First-principles data

* Zn3Ga4Al in R-3m, no. 166: r²SCAN reflectance at 450 nm 89 %, reflectance at 550 nm 87 %, reflectance at 633 nm 86 %, reflectance at 650 nm 86 %
* MgZr4Pd5 in P4/mmm, no. 123: r²SCAN Zr 4d orbital occupancy per atom 2.9, DOS-weighted average of E − EF over occupied Zr 4d states -2.48 eV, Pd 4d orbital occupancy per atom 9.3, DOS-weighted average of E − EF over occupied Pd 4d states -3.78 eV
* RhCu2 in P-3m1, no. 164: r²SCAN DOS at the Fermi level 0.54 per eV per atom
* Ca4ScNb3N8 in R-3m, no. 166: r²SCAN interband part of Im ε(ω) at a photon energy of 0.5 eV 5.0, interband part of Im ε(ω) at a photon energy of 0.75 eV 6.8, interband part of Im ε(ω) at a photon energy of 1 eV 2.6, interband part of Im ε(ω) at a photon energy of 1.25 eV 1.2, interband part of Im ε(ω) at a photon energy of 1.5 eV 0.55, interband part of Im ε(ω) at a photon energy of 2 eV 0.38
* Ca2Au4Zn3 in Cmce: r²SCAN interband part of Im ε(ω) at a photon energy of 3 eV 5.4, interband part of Im ε(ω) at a photon energy of 5 eV 4.7
* La2Mg2Ag9In in C222, no. 21: r²SCAN mean Bader atomic volume of lanthanum 22.7 Å^3, mean Bader atomic volume of magnesium 6.6 Å^3, mean Bader atomic volume of silver 23.1 Å^3, mean Bader atomic volume of indium 23.1 Å^3
* CaIn8Bi6 in R-3, no. 148: r2SCAN+rVV10 ΔHf -0.09 eV per atom
* Gd2Ir2Be in Immm, no. 71: r²SCAN total magnetic moment per atom 2.90 μB/atom
* Ca(H2PO2)2 in C2/c, no. 15: r2SCAN+rVV10 elastic modulus c11 22.6 GPa, elastic modulus c12 18.8 GPa, elastic modulus c13 15.4 GPa, elastic modulus c22 58.0 GPa, elastic modulus c23 14.1 GPa, elastic modulus c33 36.0 GPa
* Au2SnF8 in P-1, no. 2: r2SCAN+rVV10 energy above hull (E_hull) 23 meV/atom, cohesive energy (E_coh) 3.41 eV per atom, ρ_calc 7.05 g cm⁻³, formation enthalpy with spin-orbit coupling -1.766 eV per atom
* Sr2YInS5 in Cmc21, no. 36: r²SCAN me* (DOS) 0.44 m_e, effective density of states at the conduction band edge at room temperature 7.2e+18 cm⁻³, energy separation between the two lowest conduction bands 0.25 eV, hole mass 1.7 m_e, hole DOS effective mass 1.6 m_e, VB effective density of states at room temperature 5.3e+19 cm⁻³
* Bi2ZnSnO6 in P21/c: r²SCAN Bader partial charge averaged over Bi sites 1.95 e, Bader partial charge averaged over Zn sites 1.38 e, Bader partial charge averaged over Sn sites 2.51 e, Bader partial charge averaged over O sites -1.30 e